Calculated properties

Within RPBE, Mo at the Σ9 (221)[1-10] symmetric tilt grain boundary in fcc Cu (areal solute density 1.3 atoms/nm²) (remark: the same calculation in r2SCAN missed its lab check) is found to have an E_seg at the most stable site (reference: most stable site in bulk Cu, negative = bound) of -0.08 eV.